Computed values

Within r²SCAN+rVV10 with independent particles and HSE06's gap, at long wavelengths, Rb2TaNbN4 in I-4 is found to have a Δn(ω→0) in the IPA of 0.005 and a zero-frequency IPA refractive index n(0) of 2.33.

Within r²SCAN+rVV10 with independent particles and HSE06's gap, at long wavelengths, CsZnPSe₄ in I222 is found to have a Δn(ω→0) in the IPA of 0.186 and a zero-frequency IPA refractive index n(0) of 2.13.

HgCd₂Br₆ in C222 was studied in r²SCAN+rVV10 with independent particles and HSE06's gap, at long wavelengths, where its Δn(ω→0) in the IPA equals 0.041 and its zero-frequency IPA refractive index n(0) equals 1.96.

Sn2Ta2O7 in Cc was studied in r²SCAN with independent particles and HSE06's gap, at long wavelengths, where its Δn(ω→0) in the IPA equals 0.042 and its zero-frequency IPA refractive index n(0) equals 2.39.

Within r²SCAN+rVV10 with independent particles and HSE06's gap, at long wavelengths, Ba₃NbSb₃O in Pnma is found to have a Δn(ω→0) in the IPA of 0.411 and a zero-frequency IPA refractive index n(0) of 3.05.

Within r²SCAN+rVV10 with independent particles and HSE06's gap, at long wavelengths, Tc₄O₁₁F₆ in P1̄ is found to have a Δn(ω→0) in the IPA of 0.330 and a zero-frequency IPA refractive index n(0) of 2.27.

Within r²SCAN with independent particles and HSE06's gap, at long wavelengths, YCuS₂ in Pnma is found to have a Δn(ω→0) in the IPA of 0.122 and a zero-frequency IPA refractive index n(0) of 2.57.

Within r²SCAN with independent particles and HSE06's gap, at long wavelengths, Rb3TeF in Pm-3m is found to have a Δn(ω→0) in the IPA of 0.000 and a zero-frequency IPA refractive index n(0) of 1.90.

Within r²SCAN+rVV10 with independent particles and HSE06's gap, at long wavelengths, alpha-LaS₂ is found to have a Δn(ω→0) in the IPA of 0.295 and a zero-frequency IPA refractive index n(0) of 2.74.

BaInSnH in P3m1 was studied in r²SCAN with independent particles and G0W0's gap, at long wavelengths, where its Δn(ω→0) in the IPA equals 0.775 and its zero-frequency IPA refractive index n(0) equals 3.78.

Within r²SCAN+rVV10 with independent particles and r²SCAN+rVV10's gap, at long wavelengths, BiSCl in Pnma is found to have a Δn(ω→0) in the IPA of 0.105 and a zero-frequency IPA refractive index n(0) of 2.75.

YAgS2 in Pnma was studied in r²SCAN with independent particles and HSE06's gap, at long wavelengths, where its Δn(ω→0) in the IPA equals 0.073 and its zero-frequency IPA refractive index n(0) equals 2.46.

Sr₅Hg₇Ti₁₂O₃₆ in P1̄ was studied in r²SCAN with independent particles and HSE06's gap, at long wavelengths, where its Δn(ω→0) in the IPA equals 0.047 and its zero-frequency IPA refractive index n(0) equals 2.43.

CaMgSi in P4/nmm was studied in r²SCAN with independent particles and G0W0's gap, at long wavelengths, where its Δn(ω→0) in the IPA equals 0.147 and its zero-frequency IPA refractive index n(0) equals 3.79.

Sn₃F₈ in C2/m was studied in r²SCAN with independent particles and HSE06's gap, at long wavelengths, where its Δn(ω→0) in the IPA equals 0.040 and its zero-frequency IPA refractive index n(0) equals 1.67.

Sr₈Al₁₂O₂₁Te₂ in Pm was studied in r²SCAN with independent particles and HSE06's gap, at long wavelengths, where its Δn(ω→0) in the IPA equals 0.034 and its zero-frequency IPA refractive index n(0) equals 1.81.